crystal, space group, system, functional, formation energy E_f [eV]
VTi3Si4, Pmmm, "neutral vanadium on the Si site (site 1 of 2), 32-atom simulation cell, with respect to the elemental phases", r²SCAN, 0.3